First-principles data

| Formula | Space group | Method | Density of states within about 0.4 eV of the Fermi energy [states/eV per atom] |
|---|---|---|---|
| B₆N₅Sb | Cm, monoclinic | GFN1-xTB (tight binding) | 0.083 |